{"compound": "single-layer WSe₂ nanosheet", "system": "one impact of a neutral 25 eV H atom, incident along the normal, aimed at a point 0.1 Å from the highest W atom, on a line that passes 1.84 Å from Se at the top and 1.87 Å from Se at the top, slab at 0 K", "method": "r²SCAN molecular dynamics", "remark": "not checked against measurements; one trajectory, not a mean", "kinetic energy Ek of H after scattering from the surface [eV]": 24.46, "ratio of outgoing to incoming kinetic energy for scattered hydrogen [%]": 97.9, "polar exit angle θf of scattered H, measured from the normal [°]": 16, "θ_scat of reflected H (measured from the incident direction) [°]": 164}